{"formula": "rutile CrO2", "sg": "P4_2/mnm, tetragonal", "xc": "r²SCAN+D3", "Cr spin moment [Bohr magnetons]": 1.82}